DFT results

DFT-PBEsol predicts that HfN in P63/mmc has an electronic DOS g(EF) of 0.272 states/eV per atom and an average Fermi velocity of 4.926 10⁵ m/s.
PET-OMat-S (machine-learned potential) predicts that NiCoFeMn in Pmm2, no. 25 has a lowest Γ-point phonon frequency excluding acoustic modes (imaginary reported as negative) of 161.7 1/cm.